- (Be_Zn)_4 in wurtzite ZnO, 16-f.u. cell, one quasi-random cell, stress-free: DFT (PBEsol) (remark: not checked against measurements; the rock-salt cell is probably only metastable; the rock-salt cell is far from its ideal form; functionals give different forms of the rock-salt cell; the wurtzite cell's phonons weren't tested) relative energy with respect to the NaCl-type structure -301.3 meV per formula unit